{"formula": "O vacancy with added 2 H near the interface of amorphous Al2O3 on β-Ga2O3(-201)", "case": "1.1 Å into the β-Ga2O3 from interface 1", "xc": "HISS", "remark": "one site in one model; shallow levels aren't counted; the passivant doesn't stay bonded at the defect; includes a wider rearrangement of the stack", "stable charge with the Fermi level at the VBM of β-Ga2O3 [e]": 4, "stable charge with the Fermi level at the CBM of β-Ga2O3 [e]": 2}